Calculated properties

| Crystal | Symmetry | System | experiment | Theory | Remark | Calculated smallest valence-to-conduction band gap at the same k-point [eV] |
|---|---|---|---|---|---|---|
| Ga2Al4N3As3 | Cm | - | - | HISS | doubtful | 0.755 |
| SnAgRbCl6 | P312, no. 149 | - | - | DSH | - | 5.926 |
| MgCd2HgS4 | P3m1 | - | - | r2SCAN meta-GGA | - | 1.164 |
| Ga3AlMg2O8 | R-3m, no. 166 | - | - | MS1 | - | 3.982 |
| SnCd2Te2Se2 | P2, no. 3 | at 6 gigapascals | - | GGA-PBEsol | doubtful: the gap is so narrow that the bands may be crossed or inverted | 0.149 |
| Sn3SrS4 | R-3m, no. 166 | - | - | HSE06 hybrid DFT | - | 0.597 |
| Mg2SiO4 | I-42d, no. 122 | - | Mg2SiO4 (forsterite, Pnma): band gap = 8.4 eV (single crystal) | r2SCAN meta-GGA | - | 5.301 |
| MgPb2S2Se | I4/mmm | at 4 GPa | - | HSE06 hybrid DFT | - | 1.540 |
| AgAlSe2 | P-4m2 | +0.75% biaxial strain in the (001) plane | unstrained AgAlSe2 (chalcopyrite, I-42d): band gap = 2.55 eV | r2SCAN meta-GGA | - | 1.267 |
| Zn4As2IBr | I-4, no. 82 | biaxially strained by -0.8% in the (100) plane | - | TASK | - | 2.743 |
| Zn2CdMgTe4 | R3m, no. 160 | - | - | DSH+SOC | - | 2.119 |
| ilmenite-type VCuO3 | R-3, no. 148 | - | - | r2SCAN meta-GGA | - | 0.751 |